Calculated properties

| compound | space group | system | method | remark | result |
|---|---|---|---|---|---|
| CuCdGaS3 | No. 8 | calculated at 300 K | DFT (r2SCAN) | - | lattice thermal conductivity along the a axis within a single 100 nm grain 2.4 W/(m·K); single-grain lattice thermal conductivity κl (b axis, 100 nm grain) 3.9 W/(m·K); grain-interior phonon thermal conductivity parallel to c at 100 nm grain size 2.3 W/(m·K) |
| LaNiIO6 | No. 149 | calculated at 300 K | DFT (r2SCAN) | - | lattice thermal conductivity κL 6.2 W/(m·K); lattice thermal conductivity κ_pure of isotopically pure material 6.2 W/(m·K); κ_lat (grain size 100 nm) 4.4 W/(m·K); thermal diffusivity due to phonons 2.7 mm²/s; volumetric specific heat at constant volume 2.34 MJ/(m³ K); heat-capacity-weighted anharmonic phonon linewidth as a percentage of frequency 1.4 |
| ZnGa4As4S | No. 160 | - | DFT (r2SCAN) | - | formation energy per atom -0.54 eV atom⁻¹ |
| LuTiO3 | Pnma | at 300 K | r2SCAN+U | - | phonon frequency below which 50% of the heat is carried 57 cm-1; phonon frequency below which 90% of the heat is carried 305 cm-1 |
| SrCaZnP2 | No. 36 | - | DFT (r2SCAN) | - | refractive index for light polarized along the a axis 2.910; nb 2.834; refractive index for light polarized along the c axis 2.888 |
| YCuSi | No. 194 | - | DFT (r2SCAN) | - | maximum phonon energy 45 meV |
| Cu3NbTe2S2 | No. 35 | - | DFT (r2SCAN) | - | maximum Pockels coefficient r_max 1.84 pm/V; maximum electro-optic figure of merit n³r 39.8 pm/V; maximum n³r/ε with ε along the applied field 4.59 pm/V |
| LuAgSi | No. 189 | mobile holes (h⁺) | r2SCAN + SOC | The undoped crystal's own electrons and holes change the coefficient by 10 μV/K or more up to 10²¹ per cm³ at 300 K, up to 10²¹ at 600 K and up to 10²¹ at 900 K, and the second set's often at heavier doping and lower temperature too. Those values, of which some even have their sign reversed, hang on the overlap, and on giving electrons and holes the same relaxation time. r2SCAN can close a real gap. HSE06 gives these bands no gap | Seebeck coefficient at 300 K and a carrier concentration of 1e+18 cm⁻³ -12 uV/K; Seebeck coefficient at 300 K and a carrier concentration of 1e+19 cm⁻³ -12 uV/K; Seebeck coefficient at 300 K and a carrier concentration of 1e+20 cm⁻³ -11 uV/K; Seebeck coefficient at 300 K and a carrier concentration of 1e+21 cm⁻³ 23 uV/K |
| MnGeF4 | No. 31 | - | r2SCAN+U and HSE06 | has imaginary modes | ε∞ 2.50; index of refraction 1.58; birefringence magnitude 0.010; sub-bandgap reflectance 0.051; electronic polarisability 7.08 Å³ per formula unit; highest polar longitudinal optical phonon frequency 586 cm-1 |
| TbPdAs | Pnma | holes | hybrid DFT (HSE06) | - | highest power factor normalised by the relaxation time at 300 K 4.7 ×10¹⁰ W/(m K² s); highest power factor normalised by the relaxation time at 600 K 6.2 ×10¹⁰ W/(m K² s); highest power factor normalised by the relaxation time at 900 K 8.0 ×10¹⁰ W/(m K² s) |
| CdZnO2 | No. 33 | - | r2SCAN + SOC | The undoped crystal's own electrons and holes change the coefficient by 10 μV/K or more up to 10¹⁹ per cm³ at 600 K and up to 10²⁰ at 900 K, and the second set's often at heavier doping and lower temperature too. Those values, of which some even have their sign reversed, hang on the gap, and on giving electrons and holes the same relaxation time. r2SCAN usually makes a gap too narrow. HSE06 gives these bands a gap of 1.59 eV | intrinsic thermopower at 300 K -678 uV/K; intrinsic thermopower at 600 K -328 uV/K; intrinsic thermopower at 900 K -218 uV/K |
| TbCuSb2 | No. 129 | - | DFT (r2SCAN) | - | intrinsic resistivity at 300 K 20.0 μΩ·cm |
| Li2ZnSnSe4 | Pc | - | DFT (r2SCAN) | - | second-order elastic constant C44 17.3 GPa; second-order elastic constant C55 15.8 GPa; second-order elastic constant C66 13.2 GPa; second-order elastic constant C15 -0.1 GPa; second-order elastic constant C25 -0.1 GPa; second-order elastic constant C35 0.4 GPa |
| SrPd | No. 63 | - | DFT (r2SCAN) | - | averaged Sr self-IFC 58 N/m; averaged Pd self-IFC 53 N/m |
| Li3Ga(BO3)2 | No. 2 | - | DFT (r2SCAN) | - | u_rms(B) along a at 298 K 0.074 Å; rms vibrational amplitude of B in the b direction at 298 K 0.089 Å; u_rms,∥c(B, 298 K) 0.085 Å; u_rms(O) along a at 298 K 0.082 Å; rms vibrational amplitude of O in the b direction at 298 K 0.107 Å; u_rms,∥c(O, 298 K) 0.101 Å |
| tetragonal triiron boride | No. 82 | - | DFT (r2SCAN) | - | (s11 + s12) at T = 0 K 2.69 1/TPa; S13 at 0 K -0.92 1/TPa; S33 at 0 K 3.52 1/TPa |
| BiCuO2 | No. 11 | - | r2SCAN+rVV10 | - | calculated band gap 0.98 eV |
| wurtzite BeTe | P63mc | - | DFT (r2SCAN) | signs depend on the cell's orientation | d15 coefficient 2.8 pC/N; d31 coefficient 1.3 pC/N; d33 coefficient -3.0 pC/N |
| rhombohedral aluminum carbide | No. 166 | - | DFT (r2SCAN) | - | phonon free energy at 50 K 89 meV per atom; phonon free energy at 100 K 88 meV per atom; phonon free energy at 200 K 84 meV per atom; phonon free energy at 298 K 74 meV per atom; phonon free energy at 600 K 13 meV per atom; phonon free energy at 1000 K -121 meV per atom |
| Ce4N2Se3 | No. 15 | calculated at 600 K | DFT (r2SCAN) | - | phonon frequency below which 50% of the heat is carried 42 cm-1; phonon frequency below which 90% of the heat is carried 119 cm-1 |
| Ni3O4 | No. 65 | - | r2SCAN+U | - | net magnetization 0.00 μB per atom |
| La6MnGe2S14 | P3 | at 600 K | DFT (r2SCAN) | - | frequency ω at which the normalized cumulative κL of 100 nm grains reaches 50% 39 cm-1; frequency ω at which the normalized cumulative κL of 100 nm grains reaches 90% 71 cm-1 |
| γ-CaP2O6 | Cc | - | DFT (r2SCAN) | - | square of the largest thickness-shear coupling factor k 1.7 %; maximum effective transverse piezoelectric stress constant of a clamped thin film 0.26 C/m²; maximum energy harvesting figure of merit 1.3 GPa |
| Ag2CdSiTe2Se2 | No. 5 | - | r2SCAN+rVV10 | - | phonon free energy at 50 K 23 meV per atom; phonon free energy at 100 K 15 meV per atom; phonon free energy at 200 K -14 meV per atom; phonon free energy at 298 K -54 meV per atom; phonon free energy at 600 K -220 meV per atom; phonon free energy at 1000 K -499 meV per atom |
| NiSiTe | Pca21 | electrons | HSE06 + SOC | - | Seebeck coefficient at 600 K and a carrier concentration of 1e+18 cm⁻³ 61 uV/K; Seebeck coefficient at 600 K and a carrier concentration of 1e+19 cm⁻³ 61 uV/K; Seebeck coefficient at 600 K and a carrier concentration of 1e+20 cm⁻³ 53 uV/K; Seebeck coefficient at 600 K and a carrier concentration of 1e+21 cm⁻³ -36 uV/K |
| Bi(SO4)F | No. 12 | free carriers (electrons) | r2SCAN + SOC | - | highest power factor normalised by the relaxation time at 300 K 9.6 ×10¹⁰ W/(m K² s); highest power factor normalised by the relaxation time at 600 K 21 ×10¹⁰ W/(m K² s); highest power factor normalised by the relaxation time at 900 K 32 ×10¹⁰ W/(m K² s) |
| CuPS4 | No. 15 | - | hybrid DFT (HSE06) | - | ε∞ 5.70; index of refraction 2.39; birefringence magnitude 1.028; sub-bandgap reflectance 0.168; electronic polarisability 21.0 Å³ per formula unit |
| SrMnF6 | R-3m | - | r2SCAN+U | has imaginary modes; without LO-TO splitting | highest optical phonon frequency at Γ 627 cm-1 |
| Ra2PbO4 | No. 139 | calculated at 300 K | DFT (r2SCAN) | - | frequency ω at which the normalized cumulative κL of 100 nm grains reaches 50% 62 cm-1; frequency ω at which the normalized cumulative κL of 100 nm grains reaches 90% 261 cm-1 |
| CdBe2Se3 | No. 43 | mobile holes (h⁺) | r2SCAN + SOC | - | Seebeck coefficient at 900 K and a carrier concentration of 1e+18 cm⁻³ 668 uV/K; Seebeck coefficient at 900 K and a carrier concentration of 1e+19 cm⁻³ 470 uV/K; Seebeck coefficient at 900 K and a carrier concentration of 1e+20 cm⁻³ 278 uV/K; Seebeck coefficient at 900 K and a carrier concentration of 1e+21 cm⁻³ 113 uV/K |
| LiBeSb | P63mc | holes | r2SCAN + SOC | The undoped crystal's own electrons and holes change the coefficient by 10 μV/K or more up to 10¹⁸ per cm³ at 900 K, and the second set's often at heavier doping and lower temperature too. Those values hang on the gap, and on giving electrons and holes the same relaxation time. r2SCAN usually makes a gap too narrow. HSE06 gives these bands a gap of 1.12 eV | Seebeck coefficient at 300 K and a carrier concentration of 1e+18 cm⁻³ 345 uV/K; Seebeck coefficient at 300 K and a carrier concentration of 1e+19 cm⁻³ 175 uV/K; Seebeck coefficient at 300 K and a carrier concentration of 1e+20 cm⁻³ 71 uV/K |
| LiAsSe2 | No. 9 | - | DFT (r2SCAN) | - | frequency of the most intense IR-active phonon 175 cm-1; IIR of the strongest band 229 km/mol; total infrared absorption intensity 1150 km/mol; highest polar longitudinal optical phonon frequency 300 cm-1 |